DFT results

| Crystal | System | Functional | Remark | Coverage Γ of lowest E per molecule (tested at 3.64, 4.55 and 5.21) [molecules/nm²] |
|---|---|---|---|---|
| bare Cu(111) | ordered monolayer of the sulfonic acid C12H26O3S (R-SO3H → RSO3* + ½ H2, R = dodecyl) | BEEF-vdW on rev-vdW-DF2 geometries | this kind of calculation missed its lab check | 4.55 |